Simulation summary

formula & system & theory & remark & binding energy of the solute–V_Pd pair at neighbouring sites (positive = bound) [eV] \\
\hline
thallium in place of an palladium atom in amorphous Pd$_{78}$Cu$_{6}$Si$_{16}$ & unweighted average over sites & DFT-r2SCAN & not checked against measurements; a learned potential made the glass; sites were chosen for an easy hop of the host's atom & 0.26 \\
Ir on Pd's site in amorphous Pd80Si20 & mean over sites & DFT-r2SCAN & not checked against measurements; a learned potential made the glass; some hops don't start from their lowest state; some hops differ from the host atom's; sites were chosen for an easy hop of the host's atom & -0.12 \\
aluminum in place of an palladium atom in amorphous Pd$_{80}$Si$_{20}$ & unweighted average over sites & DFT-r2SCAN & not checked against measurements; a learned potential made the glass; some hops differ from the host atom's; sites were chosen for an easy hop of the host's atom & -0.08 \\